Ti3Ni3Ge2Si (P-62m, No. 189)
functional: HSE06
computed band gap: 0.00 eV

Li6HgI8 (Fm-3m)
functional: HSE06
computed band gap: 1.87 eV

Pt7ZnSi2 (I4/mmm, No. 139)
functional: r2SCAN
computed band gap: 0.00 eV

bismuth tungsten oxide (Bi2WO6) (C2/m, No. 12)
functional: HSE06
computed band gap: 3.20 eV

C5H9NO3S (P-1, No. 2)
functional: HSE06
computed band gap: 3.76 eV

Cs2TlPaS4 (P2/m)
functional: HSE06
computed band gap: 2.06 eV

Li3SbS4 (Pmn21)
functional: r2SCAN
computed band gap: 2.64 eV

Y3RhSi3 (Pnma)
functional: HSE06
computed band gap: 0.00 eV

C15H16N2O3 (P-1, No. 2)
functional: r²SCAN+rVV10
computed band gap: 3.17 eV

Ta3RuAl2C (Fd-3m)
functional: r2SCAN
computed band gap: 0.00 eV

Ni8Al2Sb (C2/m, No. 12)
functional: r2SCAN
computed band gap: 0.00 eV

ordered W0.5Mo0.5TeSe (P3m1, No. 156)
functional: r²SCAN+rVV10
computed band gap: 0.40 eV